Computed values

cluster of 6 Co atoms on TiN(111) where the next N layer is replaced in full by O, unreacted with the surface by RPBE (remark: the same calculation in r2SCAN+rVV10 missed its lab check; an idealized termination) => energy of the heaped or upright form less the flat-lying form -0.70 eV